First-principles data

Formula  Case  Theory  Remark  Result
hydroxylated α-Al2O3(0001) surface with 15.3 bridging OH groups per nm²  F atom (bonded to Ga; accepting an H bond from O; one of 3 alike) of intact adsorbed GaF3, 0.73 nm⁻² coverage  PBEsol ΔSCF on r2SCAN+rVV10 geometries  not checked against measurements  F 1s core-level shift with respect to Ga-bound F in gaseous GaF3 -3.17 eV
baddeleyite-type HfO2  F substituting for O neighboring F substituting for O (FO–FO), charge 0, on the O site with 3 Hf at 2.04 to 2.14 Å, atom: F with 3 Hf at 2.20 to 2.29 Å, 1 F at 2.27 Å and 5 O at 2.55 to 2.77 Å, part of the defect  PBEsol ΔSCF on r2SCAN geometries  such values missed their lab check, which had only other elements  F 1s core-level shift with respect to F_O in the +1 charge state -1.30 eV
(101) face of alpha-cristobalite SiO2 with 2.4 O-bound trimethylsilyl groups and 2.4 OH groups per square nanometre  F atom (in F3Si; bonded to Si; one of 3 alike) of reacted SiF4 (split into CH3F3Si (with CH3 from the slab, with no bond to the surface) and F (on Si)), 0.61 nm⁻² coverage  r2SCAN ΔSCF on r2SCAN+rVV10 geometries  not checked against measurements; one of several forms of this termination; other products may be lower  F 1s core-level shift with respect to Si-bound F in gaseous SiF4 -2.29 eV; initial-state F 1s chemical shift referenced to Si-bonded F in the free SiF4 molecule -1.19 eV; final-state effect on the F 1s core-electron binding energy shift from F bonded to Si in gaseous SiF4 -1.10 eV